DFT results

- amorphous InGaZnO₄ (a-InGaZnO₄), O atom (bonded to 1 Ga and 2 Zn; to 2 Ga and 1 Zn without the defect; 3.43 Å from the defect) at interstitial H (charge -1; as a hydroxyl; nearest metals Ga at 2.5 Å, In at 2.7 Å, In at 2.9 Å, In at 2.9 Å and Zn at 3.0 Å): HSE06 on r2SCAN geometries (remark: such values missed their lab check; a learned potential made the glass; it may ionize in a larger cell; metals trap two of the electrons, and in HSE06 such forms are almost never as stable as charge +1; includes a lasting rearrangement of the glass) ¹⁷O quadrupole coupling constant (C_Q) 5.71 MHz